Calculated properties

When an In atom (neighbours O at 2.06, 2.08, 2.08 and 2.09 Å; nearest metal In at 3.16 Å; 2.26 Å from the defect) at an O vacancy (charge +2; the missing O was bonded to 1 In, 1 Ga and 1 Zn; nearest metals Ga at 2.0 Å, Zn at 2.1 Å, In at 2.3 Å, Ga at 2.6 Å and Ga at 3.3 Å) in underdense amorphous InGaZnO4 of density 5.53 g/cm³ is calculated with LAK ΔSCF on r2SCAN geometries (remark: not checked against measurements; a learned potential made the glass; includes a lasting rearrangement of the glass; without the cell's charged background, about 0.2 eV higher per unit of positive charge), the In 3d core-level binding energy shift relative to the In average in the defect-free film is 0.74 eV.